Simulation summary

Compound & Symmetry & Case & Functional & Remark & Result \\
\hline
Mg3MoN4 & Pmn21 & Mg vacancy, site 2a at 0 0.16 0, in equilibrium with the phases into which the crystal would decompose & r2SCAN with HSE06 band edges & further charges may be stable & formation energy with Fermi level at valence band top (charge -1) 7.08 eV; formation energy with Fermi level at valence band top (charge -2) 8.55 eV \\
antifluorite magnesium silicide & - & point defect Sc_Mg, growth conditions most conducive to defect formation & r2SCAN with HSE06 band edges & further charges may be stable & formation energy with Fermi level at valence band top (charge +1) 0.13 eV; formation energy with Fermi level at valence band top (charge 0) 0.68 eV \\